Crystal & Space group & Theory & Remark & E_form [eV per atom] \\
\hline
AlWTa2 & P4/mmm & LDA & doubtful: it includes the strain energy of another functional's geometry & -0.09 \\
Cu2MgSr & P4/mmm & LDA & doubtful: it includes the strain energy of another functional's geometry & 0.14 \\